| compound | space group | system | method | remark | result |
|---|---|---|---|---|---|
| WMo2ReS8 | Pmm2, no. 25 | [010] axis strained uniaxially by -1.2% | rev-vdW-DF2 | - | longest distance from W to its first shell of neighbours 2.412 Å; mean transverse strain 0.079 % |
| Bi2WO6 | Aea2, no. 41 | [001] axis strained uniaxially by -0.8% | PBEsol | - | longest distance from W to its first shell of neighbours 1.869 Å; mean transverse strain 0.143 % |
| W5Mo2 | Fmmm, no. 69 | +0.75% (100) biaxial strain | PBE | - | longest distance from W to its first shell of neighbours 2.769 Å; strain normal to the (100) plane -0.487 % |
| Ta5WC6 | Cmmm, no. 65 | [001] axis strained uniaxially by -0.5% | PBE | - | longest distance from W to its first shell of neighbours 2.237 Å; mean transverse strain 0.058 % |
| NbWCN | Pmma, no. 51 | -3% (001) biaxial strain | r2SCAN | - | longest distance from W to its first shell of neighbours 2.183 Å; strain normal to the (001) plane 1.865 % |
| WReO6 | Pmma, no. 51 | - | PBEsol | - | longest distance from W to its first shell of neighbours 1.913 Å |
| Nb3W4Mo | Cmm2, no. 35 | +2% (001) biaxial strain | PBE | - | longest distance from W to its first shell of neighbours 3.276 Å; strain normal to the (001) plane -1.976 % |
| VW2 | Fmmm, no. 69 | -0.8% (001) biaxial strain | PBEsol | - | longest distance from W to its first shell of neighbours 3.152 Å; strain normal to the (001) plane 0.737 % |
| huebnerite MnWO4 | - | +3% (100) biaxial strain | PBEsol | - | longest distance from W to its first shell of neighbours 2.143 Å; strain normal to the (100) plane -2.977 % |
| ordered W0.75Mo0.25Se2 | Imm2, no. 44 | +0.5% (001) biaxial strain | PBE+D3(BJ) | - | longest distance from W to its first shell of neighbours 2.539 Å; strain normal to the (001) plane -0.127 % |
| WMo3Te8 | Imm2 | +1.2% uniaxial strain along [001] | rev-vdW-DF2 | - | longest distance from W to its first shell of neighbours 2.742 Å; mean transverse strain -0.238 % |
| ordered W0.5Mo0.5S0.75Se1.25 | Pm, no. 6 | +2.4% (001) biaxial strain | PBE+D3(BJ) | - | longest distance from W to its first shell of neighbours 2.553 Å; strain normal to the (001) plane -0.892 % |
| TaWMo2Se8 | Pmm2, no. 25 | +2% (010) biaxial strain | PBE+D3(BJ) | - | longest distance from W to its first shell of neighbours 2.554 Å; strain normal to the (010) plane -0.695 % |
| HfWO5 | Pmn21 | +1% biaxial strain in the (010) plane | LDA | - | longest distance from W to its first shell of neighbours 2.058 Å; strain normal to the (010) plane -0.480 % |
| WO2F2 | Pmc2_1, no. 26 | ε_biax = +2% in the (100) plane, all other strains zero | rev-vdW-DF2 | doubtful | longest distance from W to its first shell of neighbours 2.200 Å |
| NbWO4 | Cmmm, no. 65 | - | PBE | - | longest distance from W to its first shell of neighbours 2.049 Å |